DFT results

compound & symmetry & case & method & result \\
\hline
In2O(AsO4) & P-1 & holes & r2SCAN with spin–orbit coupling & thermopower S with 1e+18 carriers/cm³ at 900 K 800 μV K⁻¹; thermopower S with 1e+19 carriers/cm³ at 900 K 602 μV K⁻¹; thermopower S with 1e+20 carriers/cm³ at 900 K 403 μV K⁻¹; thermopower S with 1e+21 carriers/cm³ at 900 K 204 μV K⁻¹ \\
tetragonal LaYZn₂As₂O₂ & P4mm & - & HSE06 with spin–orbit coupling & intrinsic charge-carrier density (ni, 900 K) 5.8e+15 cm⁻³ \\